Relaxed structures from a DFT study of Ni on Fe's site at the 1/2⟨111⟩ screw dislocation in Fe (Im-3m)

They can include metastable forms and reference structures, such as a clean host or a free molecule. Learned potentials proposed many of the starting structures, and made any amorphous part.

The defect in the dipole's cell (Fe404Ni, net moment 922.5 μB), relaxed in RPBE with the first 222 atoms held:
405
Lattice="17.6012 -18.291 1.1845 17.6012 18.291 -1.1845 0 0 7.4357" pbc="T T T"
Fe 18.175 15.226 -0.95
Fe 10.001 9.145 -0.533
Fe 13.5 7.113 -0.365
Fe 16.994 9.142 -0.29
Fe 20.509 11.158 -0.287
Fe 16.999 5.085 -0.235
Fe 16.999 13.2 -0.214
Fe 20.507 15.203 -0.15
Fe 5.326 5.087 -0.002
Fe 13.578 -1.058 0.101
Fe 8.832 3.096 0.226
Fe 8.832 7.13 0.232
Fe 4.082 -1.06 0.307
Fe 10.033 -3.1 0.448
Fe 12.335 9.144 0.402
Fe 10.02 -7.131 0.517
Fe 12.337 5.082 0.456
Fe 15.829 7.112 0.529
Fe 19.336 9.142 0.537
Fe 15.829 11.173 0.539
Fe 22.871 11.155 0.459
Fe 7.635 1 0.646
Fe 19.335 13.184 0.61
Fe 4.149 3.038 0.658
Fe 15.845 3.043 0.66
Fe 6.449 -5.12 0.797
Fe 12.371 0.982 0.752
Fe 15.905 -1.037 0.896
Fe 6.41 -1.088 1.049
Fe 7.658 5.109 0.974
Fe 19.435 -11.172 1.117
Fe 15.928 -9.142 1.119
Fe 19.435 -7.112 1.126
Fe 15.928 -5.101 1.067
Fe 12.411 -3.106 1.088
Fe 12.393 -7.132 1.207
Fe 11.17 7.123 1.181
Fe 22.929 -9.143 1.254
Fe 2.956 0.995 1.304
Fe 11.175 3.049 1.299
Fe 14.663 9.142 1.315
Fe 8.831 -5.116 1.43
Fe 8.832 -1.082 1.44
Fe 14.667 5.076 1.375
Fe 18.164 7.119 1.379
Fe 18.164 11.166 1.39
Fe 21.682 13.169 1.386
Fe 18.175 15.226 1.529
Fe 14.706 0.994 1.598
Fe 6.487 3.052 1.626
Fe 5.251 -3.109 1.784
Fe 14.756 -3.084 1.84
Fe 11.251 -1.086 1.834
Fe 18.265 -13.2 1.869
Fe 18.27 -9.142 1.946
Fe 18.265 -5.085 1.89
Fe 10.001 9.145 1.945
Fe 21.764 -11.173 2.012
Fe 14.754 -7.127 1.953
Fe 1.757 -1.038 1.991
Fe 10.005 5.107 1.962
Fe 11.213 -5.118 2.063
Fe 13.5 7.113 2.113
Fe 25.263 -9.144 2.189
Fe 5.29 0.982 2.15
Fe 16.999 5.085 2.244
Fe 16.994 9.142 2.188
Fe 20.509 11.158 2.192
Fe 7.643 -7.132 2.333
Fe 10.025 0.998 2.265
Fe 13.513 3.035 2.261
Fe 16.999 13.2 2.265
Fe 20.507 15.203 2.328
Fe 7.629 -3.101 2.423
Fe 5.326 5.086 2.477
Fe 17.088 -3.061 2.639
Fe 13.578 -1.058 2.58
Fe 20.597 -13.209 2.74
Fe 17.101 -11.165 2.743
Fe 8.832 3.096 2.705
Fe 8.832 7.13 2.711
Fe 20.601 -9.142 2.82
Fe 17.1 -7.119 2.755
Fe 13.581 -5.117 2.77
Fe 4.082 -1.06 2.785
Fe 24.094 -11.165 2.946
Fe 10.033 -3.1 2.927
Fe 12.337 5.082 2.934
Fe 12.335 9.143 2.881
Fe 22.871 11.155 2.938
Fe 10.02 -7.131 2.995
Fe 15.829 7.112 3.008
Fe 19.336 9.142 3.016
Fe 15.829 11.173 3.018
Fe 7.635 1 3.124
Fe 4.149 3.038 3.136
Fe 15.845 3.043 3.138
Fe 19.335 13.184 3.089
Fe 12.371 0.982 3.231
Fe 6.449 -5.12 3.276
Fe 19.419 -15.244 3.441
Fe 15.905 -1.037 3.375
Fe 15.928 -5.101 3.546
Fe 6.41 -1.088 3.527
Fe 7.658 5.109 3.453
Fe 19.435 -11.172 3.595
Fe 15.928 -9.142 3.596
Fe 19.435 -7.112 3.605
Fe 12.411 -3.106 3.567
Fe 22.929 -9.143 3.732
Fe 12.393 -7.132 3.685
Fe 11.17 7.123 3.659
Fe 2.956 0.995 3.783
Fe 11.175 3.049 3.777
Fe 14.663 9.142 3.793
Fe 8.831 -5.116 3.909
Fe 8.831 -1.082 3.919
Fe 14.667 5.076 3.853
Fe 18.164 7.119 3.858
Fe 18.164 11.166 3.868
Fe 21.682 13.169 3.865
Fe 18.175 15.226 4.007
Fe 14.706 0.994 4.076
Fe 6.487 3.052 4.104
Fe 18.265 -13.2 4.348
Fe 5.251 -3.109 4.263
Fe 14.755 -3.084 4.319
Fe 11.251 -1.086 4.313
Fe 18.27 -9.142 4.425
Fe 14.754 -7.127 4.431
Fe 18.265 -5.085 4.37
Fe 10.005 5.107 4.44
Fe 10.001 9.145 4.424
Fe 21.764 -11.173 4.492
Fe 11.213 -5.118 4.542
Fe 1.757 -1.038 4.47
Fe 5.29 0.982 4.629
Fe 13.5 7.113 4.592
Fe 25.263 -9.144 4.668
Fe 10.025 0.998 4.744
Fe 13.513 3.035 4.74
Fe 16.999 5.085 4.722
Fe 16.994 9.142 4.667
Fe 20.509 11.158 4.67
Fe 16.999 13.2 4.744
Fe 7.643 -7.132 4.812
Fe 20.507 15.203 4.807
Fe 7.629 -3.101 4.901
Fe 5.326 5.087 4.956
Fe 17.088 -3.061 5.119
Fe 13.578 -1.058 5.058
Fe 20.597 -13.209 5.218
Fe 17.1 -11.165 5.223
Fe 17.1 -7.119 5.234
Fe 13.581 -5.117 5.249
Fe 8.832 3.096 5.183
Fe 8.832 7.13 5.19
Fe 20.601 -9.142 5.298
Fe 4.082 -1.06 5.263
Fe 24.094 -11.165 5.425
Fe 10.033 -3.1 5.405
Fe 12.337 5.082 5.413
Fe 12.335 9.144 5.36
Fe 22.871 11.155 5.416
Fe 10.02 -7.131 5.474
Fe 15.829 7.112 5.486
Fe 19.336 9.142 5.494
Fe 15.829 11.173 5.496
Fe 7.635 1 5.603
Fe 4.149 3.038 5.614
Fe 15.845 3.043 5.617
Fe 19.335 13.184 5.568
Fe 12.371 0.982 5.71
Fe 6.449 -5.12 5.755
Fe 19.419 -15.244 5.918
Fe 15.905 -1.037 5.853
Fe 7.658 5.109 5.932
Fe 15.928 -5.101 6.024
Fe 12.411 -3.106 6.045
Fe 6.41 -1.088 6.005
Fe 19.435 -11.172 6.074
Fe 15.928 -9.142 6.075
Fe 19.435 -7.112 6.084
Fe 11.17 7.123 6.138
Fe 22.929 -9.143 6.211
Fe 12.393 -7.132 6.164
Fe 2.956 0.995 6.262
Fe 11.175 3.049 6.256
Fe 14.667 5.076 6.332
Fe 18.164 7.119 6.337
Fe 14.663 9.142 6.272
Fe 18.164 11.166 6.347
Fe 21.682 13.169 6.343
Fe 8.831 -5.116 6.387
Fe 8.831 -1.082 6.398
Fe 14.706 0.994 6.555
Fe 6.487 3.052 6.583
Fe 5.251 -3.109 6.742
Fe 18.265 -13.2 6.825
Fe 18.265 -5.085 6.848
Fe 14.755 -3.084 6.796
Fe 11.251 -1.086 6.792
Fe 18.27 -9.142 6.903
Fe 14.754 -7.127 6.91
Fe 1.757 -1.038 6.949
Fe 10.005 5.107 6.919
Fe 21.764 -11.173 6.969
Fe 11.213 -5.118 7.021
Fe 25.263 -9.144 7.146
Fe 5.29 0.982 7.108
Fe 10.025 0.998 7.223
Fe 13.513 3.035 7.219
Fe 7.643 -7.132 7.291
Fe 7.629 -3.101 7.38
Fe 17.088 -3.061 7.596
Fe 20.597 -13.209 7.696
Fe 17.1 -11.165 7.701
Fe 17.1 -7.119 7.711
Fe 13.581 -5.117 7.726
Fe 20.601 -9.142 7.776
Fe 24.094 -11.165 7.903
Fe 19.419 -15.244 8.397
Fe 24.059 9.144 -0.445
Fe 13.5 11.173 -0.357
Fe 20.51 7.128 -0.296
Fe 20.504 3.085 -0.183
Fe 17.034 1.014 -0.053
Fe 30.017 3.107 -0.135
Fe 17.035 17.275 -0.006
Ni 26.434 1.092 0.212
Fe 26.433 5.109 0.225
Fe 32.31 -0.996 0.349
Fe 24.092 -3.045 0.359
Fe 24.095 -7.122 0.475
Fe 22.871 7.132 0.45
Fe 28.859 1.089 0.599
Fe 22.851 3.103 0.572
Fe 19.335 5.102 0.589
Fe 27.606 -5.107 0.681
Fe 15.845 15.244 0.692
Fe 19.356 1.036 0.761
Fe 22.894 -0.981 0.907
Fe 28.815 5.116 0.855
Fe 15.931 -13.184 1.044
Fe 19.419 -3.043 0.997
Fe 31.115 -3.038 0.995
Fe 27.625 -0.99 0.994
Fe 25.244 7.13 1.138
Fe 12.394 -11.155 1.194
Fe 22.928 -5.081 1.201
Fe 25.233 3.092 1.206
Fe 11.17 11.165 1.189
Fe 31.189 1.06 1.348
Fe 21.691 9.144 1.313
Fe 8.832 -9.146 1.42
Fe 26.433 -7.129 1.424
Fe 26.439 -3.088 1.432
Fe 21.68 5.118 1.366
Fe 14.668 13.209 1.394
Fe 18.174 3.062 1.495
Fe 21.681 1.058 1.556
Fe 18.231 -17.276 1.661
Fe 29.939 -5.087 1.656
Fe 18.229 -1.014 1.71
Fe 27.642 3.102 1.714
Fe 14.762 -15.202 1.804
Fe 27.621 7.13 1.8
Fe 14.756 -11.157 1.941
Fe 21.751 -3.036 1.876
Fe 25.237 -1.006 1.885
Fe 21.765 -7.112 2.021
Fe 29.969 -0.982 1.973
Fe 24.059 9.144 2.034
Fe 11.206 -9.145 2.1
Fe 33.511 1.038 2.142
Fe 24.048 5.118 2.073
Fe 13.5 11.173 2.122
Fe 25.261 -5.106 2.174
Fe 20.51 7.128 2.182
Fe 23.997 1.077 2.316
Fe 20.505 3.085 2.296
Fe 30.018 3.11 2.346
Fe 17.033 1.014 2.426
Fe 28.779 -3.054 2.505
Fe 20.557 -0.996 2.539
Fe 17.036 17.275 2.472
Fe 17.091 -15.225 2.605
Fe 13.584 -13.169 2.745
Fe 26.433 1.08 2.683
Fe 26.433 5.11 2.702
Fe 13.573 -9.143 2.821
Fe 20.597 -5.076 2.76
Fe 24.089 -3.052 2.839
Fe 32.31 -0.997 2.827
Fe 22.871 7.132 2.929
Fe 24.095 -7.122 2.954
Fe 22.849 3.105 3.05
Fe 28.862 1.087 3.079
Fe 19.335 5.102 3.068
Fe 27.607 -5.109 3.16
Fe 19.357 1.036 3.239
Fe 15.845 15.244 3.171
Fe 28.818 5.121 3.335
Fe 22.891 -0.985 3.389
Fe 15.931 -13.183 3.522
Fe 19.419 -3.043 3.476
Fe 31.116 -3.039 3.473
Fe 27.626 -1 3.471
Fe 25.245 7.129 3.617
Fe 12.394 -11.155 3.673
Fe 22.928 -5.082 3.68
Fe 25.229 3.093 3.685
Fe 11.17 11.165 3.667
Fe 31.189 1.059 3.825
Fe 21.681 5.118 3.844
Fe 21.691 9.144 3.792
Fe 8.832 -9.146 3.898
Fe 26.433 -7.13 3.903
Fe 26.433 -3.096 3.91
Fe 14.668 13.21 3.873
Fe 21.679 1.057 4.036
Fe 18.174 3.062 3.974
Fe 18.231 -17.276 4.139
Fe 29.939 -5.087 4.135
Fe 18.229 -1.014 4.188
Fe 27.638 3.094 4.189
Fe 14.761 -15.202 4.283
Fe 27.621 7.131 4.278
Fe 14.755 -11.157 4.419
Fe 21.751 -3.036 4.355
Fe 25.242 -0.997 4.359
Fe 21.764 -7.112 4.5
Fe 29.977 -0.986 4.454
Fe 24.05 5.118 4.55
Fe 24.059 9.144 4.513
Fe 11.206 -9.144 4.578
Fe 33.51 1.038 4.62
Fe 13.5 11.173 4.6
Fe 25.259 -5.107 4.652
Fe 20.51 7.128 4.661
Fe 24.007 1.084 4.786
Fe 20.505 3.085 4.774
Fe 30.019 3.109 4.824
Fe 17.034 1.014 4.904
Fe 28.779 -3.056 4.984
Fe 20.557 -0.996 5.018
Fe 17.036 17.275 4.951
Fe 17.091 -15.226 5.083
Fe 13.585 -13.169 5.224
Fe 20.597 -5.077 5.239
Fe 26.435 1.08 5.177
Fe 26.434 5.109 5.183
Fe 13.574 -9.142 5.299
Fe 24.089 -3.05 5.317
Fe 32.31 -0.996 5.305
Fe 24.094 -7.122 5.433
Fe 22.871 7.132 5.408
Fe 28.872 1.079 5.549
Fe 22.85 3.106 5.528
Fe 19.335 5.102 5.547
Fe 27.606 -5.108 5.639
Fe 15.846 15.244 5.65
Fe 19.356 1.036 5.718
Fe 28.819 5.121 5.812
Fe 22.897 -0.981 5.869
Fe 27.633 -1.011 5.943
Fe 15.931 -13.184 6.001
Fe 19.419 -3.044 5.954
Fe 31.115 -3.039 5.952
Fe 25.245 7.128 6.096
Fe 11.17 11.166 6.146
Fe 12.395 -11.155 6.151
Fe 22.928 -5.082 6.159
Fe 25.226 3.099 6.16
Fe 31.187 1.06 6.304
Fe 21.682 5.117 6.324
Fe 21.691 9.143 6.27
Fe 8.832 -9.146 6.377
Fe 26.432 -7.129 6.381
Fe 26.428 -3.088 6.387
Fe 14.668 13.21 6.352
Fe 21.679 1.058 6.512
Fe 18.174 3.062 6.452
Fe 18.231 -17.276 6.618
Fe 29.938 -5.086 6.614
Fe 18.229 -1.014 6.667
Fe 27.634 3.093 6.668
Fe 14.761 -15.202 6.761
Fe 21.752 -3.035 6.833
Fe 25.245 -0.988 6.838
Fe 27.622 7.131 6.757
Fe 14.756 -11.157 6.898
Fe 29.973 -0.981 6.935
Fe 21.764 -7.112 6.979
Fe 24.052 5.113 7.03
Fe 11.206 -9.145 7.057
Fe 25.26 -5.105 7.131
Fe 33.511 1.038 7.099
Fe 24.01 1.088 7.264
Fe 28.775 -3.049 7.463
Fe 20.557 -0.995 7.496
Fe 17.091 -15.225 7.562
Fe 13.586 -13.168 7.702
Fe 20.597 -5.076 7.717
Fe 13.574 -9.142 7.778

The defect in the dipole's cell (Fe404Ni, net moment 922.8 μB), relaxed in RPBE with the first 222 atoms held:
405
Lattice="17.6012 -18.291 1.1845 17.6012 18.291 -1.1845 0 0 7.4357" pbc="T T T"
Fe 10.001 9.145 -0.533
Fe 13.5 7.113 -0.365
Fe 20.51 7.128 -0.298
Fe 16.994 9.142 -0.29
Fe 20.509 11.158 -0.287
Fe 16.999 5.085 -0.235
Fe 17.034 1.014 -0.053
Fe 20.507 15.203 -0.15
Fe 5.326 5.087 -0.002
Fe 13.578 -1.058 0.101
Fe 8.832 3.096 0.226
Fe 8.832 7.13 0.232
Fe 4.082 -1.06 0.307
Fe 10.033 -3.1 0.448
Fe 12.335 9.144 0.402
Fe 10.02 -7.131 0.517
Fe 12.337 5.082 0.456
Fe 15.829 7.112 0.529
Fe 19.336 9.142 0.537
Fe 22.871 11.155 0.459
Fe 7.635 1 0.646
Fe 19.336 5.101 0.588
Fe 19.335 13.184 0.61
Fe 4.149 3.038 0.658
Fe 15.845 3.043 0.66
Fe 6.449 -5.12 0.797
Fe 12.371 0.982 0.752
Fe 15.905 -1.037 0.896
Fe 19.419 -3.043 0.995
Fe 6.41 -1.088 1.049
Fe 7.658 5.109 0.974
Fe 19.435 -11.172 1.117
Fe 19.435 -7.112 1.126
Fe 15.928 -5.101 1.067
Fe 12.411 -3.106 1.088
Fe 12.393 -7.132 1.207
Fe 11.17 7.123 1.181
Fe 22.929 -9.143 1.254
Fe 11.175 3.049 1.299
Fe 14.663 9.142 1.315
Fe 21.691 9.143 1.312
Fe 8.831 -5.116 1.43
Fe 8.832 -1.082 1.44
Fe 14.667 5.076 1.375
Fe 18.164 7.119 1.379
Fe 18.164 11.166 1.39
Fe 21.682 13.169 1.386
Fe 18.175 3.062 1.495
Fe 14.706 0.994 1.598
Fe 6.487 3.052 1.626
Fe 18.229 -1.014 1.708
Fe 5.251 -3.109 1.784
Fe 14.756 -3.084 1.84
Fe 11.251 -1.086 1.834
Fe 18.27 -9.142 1.946
Fe 18.265 -5.085 1.89
Fe 10.001 9.145 1.945
Fe 21.764 -11.173 2.012
Fe 14.754 -7.127 1.953
Fe 21.764 -7.112 2.022
Fe 10.005 5.107 1.962
Fe 11.213 -5.118 2.063
Fe 13.5 7.113 2.113
Fe 25.263 -9.144 2.189
Fe 5.29 0.982 2.15
Fe 16.999 5.085 2.244
Fe 20.51 7.128 2.181
Fe 16.994 9.142 2.188
Fe 20.509 11.158 2.192
Fe 7.643 -7.132 2.333
Fe 10.025 0.998 2.265
Fe 13.513 3.035 2.261
Fe 20.507 15.203 2.328
Fe 7.629 -3.101 2.423
Fe 17.034 1.014 2.425
Fe 5.326 5.086 2.477
Fe 17.088 -3.061 2.639
Fe 13.578 -1.058 2.58
Fe 20.597 -13.209 2.74
Fe 8.832 3.096 2.705
Fe 8.832 7.13 2.711
Fe 20.601 -9.142 2.82
Fe 17.1 -7.119 2.755
Fe 13.581 -5.117 2.77
Fe 20.597 -5.076 2.76
Fe 4.082 -1.06 2.785
Fe 24.094 -11.165 2.946
Fe 10.033 -3.1 2.927
Fe 12.337 5.082 2.934
Fe 12.335 9.143 2.881
Fe 22.871 11.155 2.938
Fe 10.02 -7.131 2.995
Fe 15.829 7.112 3.008
Fe 19.336 9.142 3.016
Fe 7.635 1 3.124
Fe 4.149 3.038 3.136
Fe 15.845 3.043 3.138
Fe 19.336 5.101 3.067
Fe 19.335 13.184 3.089
Fe 12.371 0.982 3.231
Fe 6.449 -5.12 3.276
Fe 15.905 -1.037 3.375
Fe 15.928 -5.101 3.546
Fe 19.419 -3.043 3.475
Fe 6.41 -1.088 3.527
Fe 7.658 5.109 3.453
Fe 19.435 -11.172 3.595
Fe 19.435 -7.112 3.605
Fe 12.411 -3.106 3.567
Fe 22.929 -9.143 3.732
Fe 12.393 -7.132 3.685
Fe 11.17 7.123 3.659
Fe 11.175 3.049 3.777
Fe 14.663 9.142 3.793
Fe 21.691 9.143 3.791
Fe 8.831 -5.116 3.909
Fe 8.831 -1.082 3.919
Fe 14.667 5.076 3.853
Fe 18.164 7.119 3.858
Fe 18.164 11.166 3.868
Fe 21.682 13.169 3.865
Fe 18.175 3.062 3.973
Fe 14.706 0.994 4.076
Fe 6.487 3.052 4.104
Fe 18.229 -1.014 4.188
Fe 5.251 -3.109 4.263
Fe 14.755 -3.084 4.319
Fe 11.251 -1.086 4.313
Fe 18.27 -9.142 4.425
Fe 14.754 -7.127 4.431
Fe 18.265 -5.085 4.37
Fe 10.005 5.107 4.44
Fe 10.001 9.145 4.424
Fe 21.764 -11.173 4.492
Fe 21.764 -7.112 4.5
Fe 11.213 -5.118 4.542
Fe 5.29 0.982 4.629
Fe 13.5 7.113 4.592
Fe 25.263 -9.144 4.668
Fe 10.025 0.998 4.744
Fe 13.513 3.035 4.74
Fe 16.999 5.085 4.722
Fe 20.51 7.128 4.66
Fe 16.994 9.142 4.667
Fe 20.509 11.158 4.67
Fe 7.643 -7.132 4.812
Fe 20.507 15.203 4.807
Fe 7.629 -3.101 4.901
Fe 17.034 1.014 4.904
Fe 5.326 5.087 4.956
Fe 17.088 -3.061 5.119
Fe 13.578 -1.058 5.058
Fe 20.597 -13.209 5.218
Fe 17.1 -7.119 5.234
Fe 13.581 -5.117 5.249
Fe 20.597 -5.076 5.237
Fe 8.832 3.096 5.183
Fe 8.832 7.13 5.19
Fe 20.601 -9.142 5.298
Fe 4.082 -1.06 5.263
Fe 24.094 -11.165 5.425
Fe 10.033 -3.1 5.405
Fe 12.337 5.082 5.413
Fe 12.335 9.144 5.36
Fe 22.871 11.155 5.416
Fe 10.02 -7.131 5.474
Fe 19.336 5.101 5.546
Fe 15.829 7.112 5.486
Fe 19.336 9.142 5.494
Fe 7.635 1 5.603
Fe 4.149 3.038 5.614
Fe 15.845 3.043 5.617
Fe 19.335 13.184 5.568
Fe 12.371 0.982 5.71
Fe 6.449 -5.12 5.755
Fe 15.905 -1.037 5.853
Fe 7.658 5.109 5.932
Fe 15.928 -5.101 6.024
Fe 12.411 -3.106 6.045
Fe 19.419 -3.043 5.954
Fe 6.41 -1.088 6.005
Fe 19.435 -11.172 6.074
Fe 19.435 -7.112 6.084
Fe 11.17 7.123 6.138
Fe 22.929 -9.143 6.211
Fe 12.393 -7.132 6.164
Fe 11.175 3.049 6.256
Fe 14.667 5.076 6.332
Fe 18.164 7.119 6.337
Fe 14.663 9.142 6.272
Fe 21.691 9.143 6.27
Fe 18.164 11.166 6.347
Fe 21.682 13.169 6.343
Fe 8.831 -5.116 6.387
Fe 8.831 -1.082 6.398
Fe 18.175 3.062 6.452
Fe 14.706 0.994 6.555
Fe 6.487 3.052 6.583
Fe 5.251 -3.109 6.742
Fe 18.229 -1.014 6.666
Fe 18.265 -5.085 6.848
Fe 14.755 -3.084 6.796
Fe 11.251 -1.086 6.792
Fe 18.27 -9.142 6.903
Fe 14.754 -7.127 6.91
Fe 10.005 5.107 6.919
Fe 21.764 -11.173 6.969
Fe 21.764 -7.112 6.978
Fe 11.213 -5.118 7.021
Fe 25.263 -9.144 7.146
Fe 5.29 0.982 7.108
Fe 10.025 0.998 7.223
Fe 13.513 3.035 7.219
Fe 7.643 -7.132 7.291
Fe 7.629 -3.101 7.38
Fe 17.088 -3.061 7.596
Fe 20.597 -13.209 7.696
Fe 17.1 -7.119 7.711
Fe 13.581 -5.117 7.726
Fe 20.597 -5.076 7.716
Fe 20.601 -9.142 7.776
Fe 24.094 -11.165 7.903
Fe 18.175 15.226 -0.951
Fe 24.059 9.145 -0.443
Fe 13.501 11.172 -0.359
Fe 20.507 3.084 -0.183
Fe 16.999 13.2 -0.216
Fe 30.025 3.123 -0.134
Fe 17.036 17.275 -0.008
Fe 26.433 5.111 0.237
Fe 32.305 -0.995 0.344
Fe 26.424 1.086 0.289
Fe 24.089 -3.047 0.355
Fe 24.093 -7.123 0.475
Fe 22.871 7.133 0.452
Fe 15.83 11.172 0.537
Ni 28.878 1.098 0.6
Fe 22.849 3.106 0.573
Fe 27.605 -5.112 0.677
Fe 15.844 15.245 0.688
Fe 19.358 1.037 0.76
Fe 22.893 -0.983 0.906
Fe 28.814 5.118 0.863
Fe 15.935 -13.18 1.044
Fe 31.112 -3.036 0.987
Fe 27.63 -1.008 0.95
Fe 15.929 -9.141 1.118
Fe 25.243 7.131 1.144
Fe 12.393 -11.154 1.197
Fe 22.927 -5.081 1.2
Fe 25.223 3.101 1.233
Fe 11.17 11.164 1.186
Fe 2.957 0.995 1.305
Fe 8.832 -9.146 1.422
Fe 26.432 -7.131 1.423
Fe 26.431 -3.097 1.427
Fe 31.201 1.063 1.35
Fe 21.681 5.118 1.367
Fe 14.668 13.208 1.389
Fe 18.175 15.225 1.527
Fe 29.939 -5.088 1.649
Fe 21.681 1.058 1.556
Fe 18.233 -17.276 1.661
Fe 27.628 3.092 1.732
Fe 14.764 -15.199 1.804
Fe 27.62 7.132 1.806
Fe 18.268 -13.199 1.869
Fe 14.757 -11.154 1.941
Fe 21.751 -3.035 1.873
Fe 25.245 -0.995 1.866
Fe 1.757 -1.039 1.991
Fe 29.971 -0.982 1.965
Fe 24.058 9.145 2.036
Fe 11.206 -9.145 2.102
Fe 33.518 1.039 2.144
Fe 24.046 5.121 2.08
Fe 13.501 11.172 2.119
Fe 25.258 -5.108 2.171
Fe 24.002 1.083 2.305
Fe 20.506 3.084 2.296
Fe 30.017 3.11 2.348
Fe 16.999 13.2 2.263
Fe 28.779 -3.056 2.489
Fe 20.557 -0.995 2.537
Fe 17.036 17.275 2.471
Fe 17.095 -15.223 2.605
Fe 13.583 -13.17 2.747
Fe 17.102 -11.164 2.744
Fe 26.428 5.118 2.717
Fe 13.574 -9.142 2.822
Fe 24.088 -3.048 2.832
Fe 32.303 -0.994 2.822
Fe 26.389 1.083 2.78
Fe 22.87 7.134 2.931
Fe 24.094 -7.123 2.953
Fe 15.83 11.172 3.016
Fe 28.84 1.08 3.078
Fe 22.848 3.107 3.051
Fe 27.605 -5.111 3.156
Fe 19.358 1.037 3.239
Fe 15.845 15.244 3.167
Fe 28.813 5.114 3.34
Fe 19.421 -15.244 3.441
Fe 22.89 -0.983 3.384
Fe 27.614 -1.02 3.43
Fe 15.932 -13.182 3.523
Fe 31.115 -3.042 3.465
Fe 15.929 -9.141 3.596
Fe 25.243 7.132 3.623
Fe 12.393 -11.156 3.676
Fe 22.927 -5.082 3.678
Fe 25.22 3.106 3.71
Fe 11.17 11.163 3.665
Fe 2.958 0.995 3.784
Fe 31.178 1.061 3.827
Fe 21.681 5.118 3.846
Fe 8.832 -9.146 3.901
Fe 26.432 -7.13 3.901
Fe 26.428 -3.101 3.905
Fe 14.669 13.207 3.868
Fe 21.682 1.058 4.035
Fe 18.176 15.226 4.006
Fe 18.234 -17.275 4.14
Fe 29.939 -5.09 4.128
Fe 27.626 3.093 4.21
Fe 14.759 -15.202 4.282
Fe 18.267 -13.199 4.348
Fe 25.234 -1 4.347
Fe 27.621 7.132 4.285
Fe 14.756 -11.156 4.419
Fe 21.751 -3.035 4.352
Fe 29.965 -0.985 4.442
Fe 1.758 -1.038 4.469
Fe 24.058 9.145 4.514
Fe 11.206 -9.144 4.58
Fe 25.257 -5.109 4.65
Fe 33.511 1.038 4.62
Fe 24.047 5.121 4.558
Fe 13.501 11.172 4.598
Fe 16.999 13.2 4.741
Fe 24.005 1.084 4.782
Fe 20.507 3.084 4.775
Fe 30.012 3.105 4.824
Fe 17.034 17.275 4.949
Fe 28.777 -3.063 4.968
Fe 20.557 -0.995 5.016
Fe 17.093 -15.224 5.084
Fe 13.584 -13.166 5.225
Fe 17.102 -11.164 5.222
Fe 26.403 1.079 5.245
Fe 26.429 5.118 5.194
Fe 13.574 -9.142 5.3
Fe 24.087 -3.049 5.312
Fe 32.302 -0.993 5.303
Fe 24.093 -7.123 5.432
Fe 22.87 7.134 5.41
Fe 22.85 3.106 5.53
Fe 15.83 11.172 5.495
Fe 27.605 -5.112 5.634
Fe 28.841 1.079 5.559
Fe 15.845 15.243 5.645
Fe 19.358 1.037 5.717
Fe 28.813 5.114 5.821
Fe 19.421 -15.244 5.919
Fe 31.115 -3.044 5.943
Fe 22.892 -0.983 5.864
Fe 27.611 -1.034 5.896
Fe 15.932 -13.182 6.001
Fe 15.929 -9.141 6.075
Fe 25.243 7.131 6.102
Fe 11.17 11.164 6.143
Fe 12.394 -11.154 6.154
Fe 22.927 -5.082 6.157
Fe 25.227 3.103 6.188
Fe 2.957 0.995 6.262
Fe 31.184 1.061 6.302
Fe 21.682 5.118 6.324
Fe 14.668 13.208 6.347
Fe 8.831 -9.145 6.38
Fe 26.432 -7.131 6.38
Fe 26.426 -3.103 6.382
Fe 21.683 1.058 6.514
Fe 18.231 -17.276 6.618
Fe 29.939 -5.092 6.607
Fe 27.633 3.095 6.685
Fe 14.759 -15.202 6.761
Fe 18.267 -13.199 6.826
Fe 21.751 -3.035 6.831
Fe 25.244 -0.992 6.827
Fe 27.621 7.13 6.763
Fe 14.758 -11.154 6.897
Fe 1.758 -1.038 6.948
Fe 29.967 -0.984 6.921
Fe 24.049 5.119 7.037
Fe 11.206 -9.144 7.059
Fe 25.257 -5.109 7.129
Fe 33.507 1.039 7.098
Fe 24.011 1.085 7.261
Fe 28.775 -3.058 7.445
Fe 20.558 -0.994 7.495
Fe 17.092 -15.225 7.562
Fe 13.589 -13.16 7.701
Fe 17.102 -11.164 7.7
Fe 13.573 -9.142 7.779
Fe 19.421 -15.244 8.397
